First-principles data

## arsenene/MgAl2Se4 heterobilayer
r²SCAN+rVV10 results
interlayer binding energy: 10.97 meV Å⁻²
interface spacing: 3.892 Å
interfacial dipole: 0.066 eV

## PdSe2/HfSe2 heterobilayer
r²SCAN+rVV10 results
interlayer binding energy: 14.17 meV Å⁻²
interface spacing: 3.297 Å
interfacial dipole: -0.032 eV

## PdS2/MoSeS heterobilayer
r²SCAN+rVV10 results
interlayer binding energy: 16.80 meV Å⁻²
interface spacing: 3.214 Å
interfacial dipole: -0.085 eV

## phosphorene/CdPSe3 heterobilayer
r²SCAN+rVV10 results
interlayer binding energy: 15.42 meV Å⁻²
interface spacing: 3.533 Å
interfacial dipole: 0.052 eV

## Sb2Te3/GeI2 heterobilayer
r²SCAN+rVV10 results
interlayer binding energy: 11.90 meV Å⁻²
interface spacing: 3.717 Å
interfacial dipole: 0.064 eV

## PdS2/MoTe2 heterobilayer
r²SCAN+rVV10 results
interlayer binding energy: 16.69 meV Å⁻²
interface spacing: 3.469 Å
interfacial dipole: 0.046 eV

## MoSe2/HfS2 heterobilayer
r²SCAN+rVV10 results
interlayer binding energy: 15.50 meV Å⁻²
interface spacing: 3.449 Å
interfacial dipole: -0.05 eV

## PtS2/ZrSeS heterobilayer
r²SCAN+rVV10 results
interlayer binding energy: 14.23 meV Å⁻²
interface spacing: 3.31 Å
interfacial dipole: -0.016 eV

## BiBrTe/GaSe heterobilayer
r²SCAN+rVV10 results
interlayer binding energy: 11.59 meV Å⁻²
interface spacing: 3.612 Å
interfacial dipole: 0.022 eV

## PtSSe on WSeTe
r²SCAN+rVV10 results
interlayer binding energy: 16.11 meV Å⁻²
interface spacing: 3.695 Å
interfacial dipole: 0.155 eV

## HfNI/SnSe heterobilayer
r²SCAN+rVV10 results
interlayer binding energy: 17.61 meV Å⁻²
interface spacing: 3.581 Å
interfacial dipole: -0.144 eV

## HfNCl on GaS
r²SCAN+rVV10 results
interlayer binding energy: 12.90 meV Å⁻²
interface spacing: 3.385 Å
interfacial dipole: -0.058 eV